Simulation summary

Task: estimate the ωB97X-D3(BJ) result for the gas-phase oxidative addition Ru(PhEt) + H2 → RuH2(PhEt) (PhEt: ethylbenzene).
Answer: r(H···H) in the product, broken bond 1.88 Å, Mayer bond order of the broken H–H bond in the product 0.03, Ru-H distance in the product (new bond) 1.60 Å and Hirshfeld (stockholder) charge of ruthenium in the product 0.25 e

Task: estimate the ωB97M-V//ωB97X-D3(BJ) result for the gas-phase ion-pair formation e⁻ + GeF2Cl2 → GeF2Cl⁺ + Cl⁻ + e⁻ (remark: not checked against measurements).
Answer: 0 K thermochemical limit for the reaction 9.73 eV

Task: estimate the rev-vdW-DF2 on r2SCAN+rVV10 geometries result for one HF molecule in Si4O5N2 glass (at the bottleneck of one simulation cell, within a ring of 8 Si, 3 N and 5 O, centered 1.91 Å from the nearest atom of the unperturbed glass, shortest contact H···O 1.80 Å) (remark: not checked against measurements; a learned potential made the glass; for the intact gas, which may also react with the glass).
Answer: E_TS − E_gas for permeation (TS: highest point of the easiest path through the glass, gas: free-gas reference state) 0.75 eV and diffusion barrier (highest point on the lowest-barrier path through the glass, relative to the lowest-energy site) 1.18 eV

Task: estimate the HSE06-D3//r2SCAN+rVV10 result for SiMe3(NHSiMe3) adsorbed on amorphous Si3N4 with 4.3 NH2 and 4.3 NH per nm² (coverage 0.86 per nm², intact) (remark: not checked against measurements; one small patch, and a learned potential made the glass; the surface is metastable, as it has a lower form).
Answer: E_slab+ads − E_slab − E_ads,free -1.00 eV

Task: estimate the GGA-PBEsol result for Si-segregated Cu(111)/Ru(0001) coincidence interface (areal solute density 1/0.72 nm⁻², commensurate 13:12 surface cells, θ = 16.1°, ε(Ru) = -2.7%, -2.7%) (remark: the same calculation in r2SCAN missed its lab check; an idealized interface, with no sites tried inside the Ru; the conductor would break within itself first).
Answer: ΔW_sep per solute atom (Rice-Wang), solute on the Cu fracture surface, negative for embrittlement 0.12 eV

Q: What does rev-vdW-DF2//r2SCAN+rVV10 give for Mo(C6H6)2 on the Si(100)-(2×1):Cl surface, one Cl on every dimer atom (0.85 intact molecules per nm²) (remark: not checked against measurements; the gap nearly closes, so it's sensitive to the cell and method)?
A: The E_slab+ads − E_slab − E_ads,free is -0.83 eV.

Task: estimate the ωB97M-V/SMD//B3LYP-D4 with no outer waters result for aqueous [Ni(H2O)6]²⁺ (octahedral, triplet).
Answer: E_HOMO -11.330 eV, LUMO eigenvalue (state may have diffuse character) 0.349 eV, solvation energy from a continuum solvent model -916.6 kJ/mol and dipole moment about the center of mass 3.65 D

Task: estimate the RPBE//r2SCAN+rVV10 result for initially bare RuAl(110), after adsorbing 23.9 O per nm² (1.00 nm² cell) (remark: a rebuilt layer, which a real surface needn't reach; r2SCAN+rVV10 missed its lab check on level shifts; r2SCAN+rVV10's magnetism here may be an artefact).
Answer: electronic work function 4.27 eV and ΔΦ relative to the unmodified surface -0.31 eV